Computed values

According to r2SCAN+U+rVV10, ordered K1.5Na0.5CoCl4 (space group P-3m1) has a calculated Eg of 3.50 eV. At the DFT-HSE06 level, Nb2VTe2Se4 (space group P3m1) shows a calculated Eg of 0.00 eV. According to DFT-r2SCAN, Ra3CaF8 (space group I4/mmm) has a calculated Eg of 6.40 eV. According to r2SCAN+rVV10, BaSrCuZn (space group R3m) has a calculated Eg of 0.00 eV. At the DFT-HSE06 level, ordered WTe1.5Se0.5 (space group P-6m2) shows a calculated Eg of 0.57 eV. At the DFT-HSE06 level, CaAg2SnS4 (space group I-42m) shows a calculated Eg of 2.10 eV. According to r2SCAN+U, NaWF6 (space group C2/m) has a calculated Eg of 2.05 eV. At the DFT-HSE06 level, C15H15BrO3 (space group P21) shows a calculated Eg of 4.21 eV. According to DFT-HSE06, PdPt7Bi2As2 (space group I4/mmm) has a calculated Eg of 0.00 eV. At the DFT-r2SCAN level, Zr2Pd9In (space group P4/mmm) shows a calculated Eg of 0.00 eV. At the DFT-HSE06 level, Ce2EuSi2S8 (space group Cc) shows a calculated Eg of 2.40 eV. According to DFT-HSE06, La2HfO5 (space group Cmcm) has a calculated Eg of 5.04 eV. At the DFT-HSE06 level, In2Se5 (space group C2/c) shows a calculated Eg of 1.84 eV. According to DFT-HSE06, C8H28Cl8N4O2Sn (space group P-1) has a calculated Eg of 4.52 eV. At the DFT-r2SCAN level, Ba2AcRhO6 (space group C2/m) shows a calculated Eg of 0.00 eV. According to DFT-HSE06, KCd2Zn2P3 (space group R-3m) has a calculated Eg of 1.06 eV. At the DFT-HSE06 level, Cs2PdSeS (space group Imm2) shows a calculated Eg of 2.04 eV. At the r2SCAN+U level, CoPdO3 (space group R-3) shows a calculated Eg of 1.36 eV. At the DFT-r2SCAN level, VNi2Pt8 (space group C2/m) shows a calculated Eg of 0.00 eV. According to GW (G0W0@r2SCAN), o-lithium tetrahydridoborate has a calculated Eg of 10.57 eV. At the DFT-r2SCAN level, La2MgAl (space group P4/mmm) shows a calculated Eg of 0.00 eV. At the DFT-HSE06 level, PbCoTc2O8 (space group C2/m) shows a calculated Eg of 0.92 eV. At the DFT-HSE06 level, SrCrAmNbO6 (space group F-43m) shows a calculated Eg of 0.51 eV. According to DFT-HSE06, ordered Mg0.5Cd0.5S (space group P1) has a calculated Eg of 2.97 eV. At the GW (G0W0@r2SCAN) level, Zn2Sc2O5 (space group R3m) shows a calculated Eg of 4.68 eV. At the GW (G0W0@r2SCAN) level, BaSr3Si2 (space group Pmc21) shows a calculated Eg of 0.64 eV. At the DFT-r2SCAN level, LaAc(AsO4)2 (space group I-4m2) shows a calculated Eg of 4.75 eV. According to DFT-HSE06, ZrNbO4 (space group C2/m) has a calculated Eg of 1.11 eV. At the DFT-HSE06 level, Ag6MgBr8 (space group Fm-3m) shows a calculated Eg of 2.19 eV. At the DFT-HSE06 level, SrZnIrO5 (space group C2/c) shows a calculated Eg of 1.47 eV. At the DFT-HSE06 level, NaFe2F6 (space group P4_2nm) shows a calculated Eg of 1.61 eV. At the r2SCAN+rVV10 level, CaInSnBi (space group Pmmm) shows a calculated Eg of 0.00 eV.